Computed values

| Crystal | Theory | Remark | Result |
|---|---|---|---|
| a-As14Sb22Se64 (at.%) | r²SCAN+rVV10 | a learned potential made the glass; this method failed its lab check; its conductivities tend to be low | thermal conductivity at 600 K from Allen-Feldman theory 0.157 W m-1 K-1 |
| a-Ga5Sb57Se38 (at.%) | r²SCAN+rVV10 | a learned potential made the glass; this method failed its lab check; its conductivities tend to be low | thermal conductivity at 600 K from Allen-Feldman theory 0.159 W m-1 K-1 |
| a-(HfO2)0.69(SiO2)0.31 | r²SCAN+rVV10 | a learned potential made the glass; this method failed its lab check; its conductivities tend to be low | thermal conductivity at 100 K from Allen-Feldman theory 0.341 W m-1 K-1; thermal conductivity at 150 K from Allen-Feldman theory 0.462 W m-1 K-1; thermal conductivity at 200 K from Allen-Feldman theory 0.553 W m-1 K-1; thermal conductivity at 250 K from Allen-Feldman theory 0.620 W m-1 K-1; thermal conductivity at 400 K from Allen-Feldman theory 0.735 W m-1 K-1; thermal conductivity at 500 K from Allen-Feldman theory 0.773 W m-1 K-1 |
| amorphous SiO1.634N0.244 | r²SCAN+rVV10 | a learned potential made the glass; this method failed its lab check; its conductivities tend to be low | thermal conductivity at 600 K from Allen-Feldman theory 1.22 W m-1 K-1 |
| a-Si81N19 (ρ = 2.513 g/cm³) | r²SCAN+rVV10 | a learned potential made the glass; this method failed its lab check; its conductivities tend to be low | thermal conductivity at 600 K from Allen-Feldman theory 0.873 W m-1 K-1 |
| a-Si12Te88 (at.%) | r²SCAN+rVV10 | a learned potential made the glass; this method failed its lab check; its conductivities tend to be low | thermal conductivity at 100 K from Allen-Feldman theory 0.114 W m-1 K-1; thermal conductivity at 150 K from Allen-Feldman theory 0.118 W m-1 K-1; thermal conductivity at 200 K from Allen-Feldman theory 0.119 W m-1 K-1; thermal conductivity at 250 K from Allen-Feldman theory 0.120 W m-1 K-1; thermal conductivity at 400 K from Allen-Feldman theory 0.121 W m-1 K-1; thermal conductivity at 500 K from Allen-Feldman theory 0.121 W m-1 K-1 |
| amorphous Ta89La11 oxide | r²SCAN+rVV10 | a learned potential made the glass; this method failed its lab check; its conductivities tend to be low | thermal conductivity at 600 K from Allen-Feldman theory 0.751 W m-1 K-1 |
| a-(Al2O3)0.276(SiO2)0.507(La2O3)0.216 | r²SCAN+rVV10 | a learned potential made the glass; this method failed its lab check; its conductivities tend to be low | thermal conductivity at 600 K from Allen-Feldman theory 0.915 W m-1 K-1 |